crystal & space group & method & remark & highest Γ-point phonon frequency [cm⁻¹] \\
\hline
Au$_9$HgSn$_2$ & C2 & PET-OMat-S (machine-learned potential) & without LO-TO splitting & 131 \\
SnGeS2Se2 & Pm & PBE+D3(BJ) & without LO-TO splitting & 329 \\
CoAuPb$_4$ & I422 & SevenNet-l3i5 (machine-learned potential) & without LO-TO splitting & 101 \\
In$_2$GaAsSb$_2$ & Imm2 & PET-MAD-S 1.6 (machine-learned potential) & without LO-TO splitting & 155 \\
ordered Mg$_{0.5}$Zn$_{0.5}$Se & P6$_3$mc & PET-OMAD-S (machine-learned potential) & without LO-TO splitting & 326 \\
Sc3In2N5 & C2/m & DFT (PBEsol) & without LO-TO splitting & 579 \\
ordered Hf$_{0.5}$Ti$_{0.5}$S$_2$ & Pc & MACE-MPA-0 (machine-learned potential) & without LO-TO splitting & 327 \\
CdInAlO$_4$ & R3m & DFT (PBE) & without LO-TO splitting & 649 \\
Ca$_4$CTeI$_2$ & C2/m & SevenNet-l3i5 (machine-learned potential) & without LO-TO splitting & 476 \\
BiSb$_3$Se$_4$Te$_2$ & Pm & PBE+D3(BJ) & without LO-TO splitting & 187 \\
Ta$_2$NbC$_3$ & P-3m1 & DFT (PBEsol) & without LO-TO splitting & 671 \\
RhCoAl2 & P4/mmm & SevenNet-l3i5 (machine-learned potential) & without LO-TO splitting & 359 \\